HSE06 predicts that a Mg dopant on a Ge site in stannite Cu₂CdGeSe₄ (space group I4̄2m) (1 in 5) (remark: doubtful: it includes the strain energy of another functional's geometry) has a substitution energy E_sub of -0.12 eV.

r2SCAN gives a neutral Y-site vacancy (site 1 of 2) in orthorhombic LaY₃As₄ (space group Cmmm) (48-atom cell) a near-Fermi-level density of states (DOS, window half-width ≈ 0.4 eV) of 0.205 states/eV per atom.

PBEsol gives tetragonal MgHfPt₂Bi₂ (space group I4̄2d) an elastic stiffness coefficient c33 of 161.9 GPa, an elastic stiffness coefficient c44 of 42.64 GPa, a Poisson's ratio (Voigt–Reuss–Hill average) of 0.334, a longitudinal sound velocity vl (polycrystalline) of 3.599 km/s, a polycrystalline shear wave velocity of 1.796 km/s and a Debye temperature derived from elastic moduli of 212.8 K.

r2SCAN+D4 predicts that neutral Ga on the In site (site 1 of 2) in monoclinic In₂GaBP₄ (space group Pm) (32-atom cell, from the pure elements) has a ΔEf of -0.56 eV.

HSE06 gives orthorhombic Ag₇Zn₂Ga₂ (space group Imm2) (remark: doubtful: it includes the strain energy of another functional's geometry) a heat of formation of -0.01 eV atom⁻¹.

r2SCAN+D3(BJ)-ATM gives a C dopant on a N site in tetragonal AcZn₂PN₄ (space group I4̄2m) (1 in 16) a net spin magnetic moment per cell of 1 Bohr magnetons and a largest atomic spin magnetic moment of 0.408 Bohr magnetons.

HSE12s predicts that a neutral W-site vacancy in cubic W₃Ge (space group Pm3̄n) (32-atom cell) has a near-Fermi-level density of states (DOS, window half-width ≈ 0.4 eV) of 0.378 states/eV per atom.

HSE03 predicts that the (100) tetragonal Cs₂IrFCl₅ surface (space group I4mm) (3.6 Å film) has a largest atomic spin magnetic moment of 0.585 Bohr magnetons.

r2SCAN gives tetragonal YInV₂O₈ (space group I4̄m2) a calculated electronic band gap of 3.07 eV.

r2SCAN predicts that a neutral Mn-site vacancy in hexagonal Mg₂MnNi₃ (space group P6₃/mmc) (36-atom cell) has a near-Fermi-level density of states (DOS, window half-width ≈ 0.4 eV) of 0.655 states/eV per atom, a spin polarization near the Fermi level of -11.42 %, a net spin magnetic moment per cell of 20.58 Bohr magnetons and a largest atomic spin magnetic moment of 3.561 Bohr magnetons.

SevenNet-l3i5 (machine-learned potential) gives monoclinic CaTl₂I₄ (space group C2/m) a K0 of 14 GPa.

r2SCAN+rVV10 predicts that a Te dopant on an I site (site 3 of 3) in triclinic W₂O₃I₄ (space group P1̄) (1 in 16) has an a-axis lattice constant of 7.485 Å, a b of 8.383 Å, a length of lattice vector c of 9.302 Å, an average distance from the dopant atom to the nearest neighboring atom of 2.545 Å and a relative change in mean atomic volume of -0.360 %.